DFT results

Within MACE-MPA-0 (machine-learned potential), the (11-20) facet of hexagonal YTe [No. 194] (6.4 Å thick) is found to have a surface energy γ of 0.67 J/m2.

Within PBEsol, the (100) surface of In2GaNSb2 [I-4m2] (4.1 Å film) is found to have a surface energy γ of 0.37 J/m2.

Within r²SCAN, the (100) facet of monoclinic TiW2 [No. 12] (3.9 Å thick) (remark: doubtful: it includes the strain energy of another functional's geometry) is found to have a surface energy γ of 3.04 J/m2.

Within PET-OMAD-S (machine-learned potential), the (010) facet of monoclinic ordered Zr0.5Ti0.5Si [No. 11] (5.6 Å thick) is found to have a surface energy γ of 2.02 J/m2.